[r²SCAN+rVV10] aluminum antimonide (AlSb) [F-43m, no. 216]: elastic stiffness C11 = 87.2 GPa, elastic stiffness C12 = 42.4 GPa, elastic stiffness C44 = 41.2 GPa [lab value: C11 = 89.4 GPa (ZnS type, single crystal, adiabatic), C12 = 43.41 GPa (single crystal, 298 K), C44 = 41.55 GPa (sphalerite, 300 K, ultrasonic wave propagation)]
[r2SCAN] titanium tantalum nitride (Ti3TaN) [C2/m, no. 12]: elastic stiffness C46 = 11.2 GPa
[r²SCAN+rVV10] Na2HPO3·5H2O [Pmn21, no. 31]: elastic stiffness C11 = 55.3 GPa, elastic stiffness C12 = 26.1 GPa, elastic stiffness C13 = 18.7 GPa, elastic stiffness C22 = 63.9 GPa, elastic stiffness C23 = 27.8 GPa, elastic stiffness C33 = 42.0 GPa
[r2SCAN] Ba3CuRu2O9 [P21/m]: elastic stiffness C44 = 34.9 GPa, elastic stiffness C55 = 55.1 GPa, elastic stiffness C66 = 44.7 GPa, elastic stiffness C15 = 3.6 GPa, elastic stiffness C25 = -0.2 GPa, elastic stiffness C35 = -3.8 GPa